First-principles data

With DFT-r2SCAN, we obtain for Y2RuPd [P4/mmm, No. 123] a temperature coefficient of resistivity at 300 K of 0.36 % per K, a resistivity ρ at T = 77 K of 1.9 μΩ-cm, a lowest 8 nm nanowire resistivity among the three axes at 300 K of 11 μΩ-cm, a current-weighted electron mean free path at 300 K of 22 nm, a τ_Drude (300 K) of 33 fs and a κel at 300 K from the Wiedemann–Franz relation of 67 W m⁻¹ K⁻¹.